Simulation summary

compound; symmetry; system; theory; result
YRhCoP2; I-4m2; on the lattice of CaRhCoP2; r²SCAN; "average distance from each atom to its closest neighbor 2.469 Å; average Y-site bond length (16 nearest neighbors) 3.068 Å"
Sc2Ga2AlN5; R3m; on the lattice of In2Ga2AlN5; r²SCAN; "average distance from each atom to its closest neighbor 1.982 Å; average Sc-site bond length (4 nearest neighbors) 2.082 Å"
WPdPt; Cmcm, No. 63; in the WPdNi lattice; r²SCAN; "average distance from each atom to its closest neighbor 2.629 Å; average Pt-site bond length (12 nearest neighbors) 2.679 Å"
FeCo4; R-3m, No. 166; in the IrCo4 lattice; r²SCAN; "average distance from each atom to its closest neighbor 2.520 Å; average Fe-site bond length (12 nearest neighbors) 2.577 Å"
LiCu3TiTe4; P-43m, No. 215; +4.5% biaxial strain parallel to (111), zero out-of-plane strain; r²SCAN; "average distance from each atom to its closest neighbor 2.650 Å; minimum distance from Cu to its nearest neighbors 2.654 Å; maximum first-shell bond length around copper 2.713 Å"
ordered In0.25Al0.75Sb; P-4m2, No. 115; in the GaAl3Sb4 lattice; PBEsol; "average distance from each atom to its closest neighbor 2.650 Å; average In-site bond length (4 nearest neighbors) 2.752 Å"
B3N2As; I-4m2; -3.6% uniaxial strain along [001], other dimensions held; r²SCAN; "average distance from each atom to its closest neighbor 1.687 Å; minimum distance from N to its nearest neighbors 1.638 Å; maximum first-shell bond length around nitrogen 1.642 Å"
Au3Hg2In3Te8; P-4, No. 81; in the Ag3Hg2In3Te8 lattice; r²SCAN; "average distance from each atom to its closest neighbor 2.787 Å; average Au-site bond length (4 nearest neighbors) 2.757 Å"
CaIr2O6; P-31m; on the lattice of BaIr2O6; r²SCAN; "average distance from each atom to its closest neighbor 2.066 Å; average Ca-site bond length (6 nearest neighbors) 2.600 Å"
Zn3S2Se; R3m, No. 160; +4.5% biaxial strain parallel to (0001), zero out-of-plane strain; r²SCAN; "average distance from each atom to its closest neighbor 2.400 Å; minimum distance from Se to its nearest neighbors 2.487 Å; maximum first-shell bond length around selenium 2.501 Å"
ordered MnS0.8Se0.2; Cm, No. 8; in the Cd5S4Se lattice; r²SCAN; "average distance from each atom to its closest neighbor 2.549 Å; average Mn-site bond length (4 nearest neighbors) 2.568 Å"
Sn3PbSi; R3m, No. 160; in the Sn3GeSi lattice; r²SCAN; "average distance from each atom to its closest neighbor 2.627 Å; average Pb-site bond length (4 nearest neighbors) 2.726 Å"